Computed values

compound	symmetry	system	functional	result
AsC₂Hf₄Se	#187	(0001)-plane biaxial strain: -1.5%	GGA-PBEsol	DOS within ~0.2 eV of EF 0.290 states/eV per atom; strain energy 7.109 meV/atom; mean in-plane normal stress in the tension-positive convention -4.841 GPa
manganese iron silicide MnFe₂Si	#225	(001)-plane biaxial strain: -1.5%	MS-B86bl	DOS within ~0.2 eV of EF 0.537 states/eV per atom; average electron speed at the Fermi level 1.692 10⁵ m/s; degree of spin polarisation around EF 99.61 %; largest local magnetic moment (spin contribution) 2.516 μB; mean in-plane normal stress in the tension-positive convention 0.795 GPa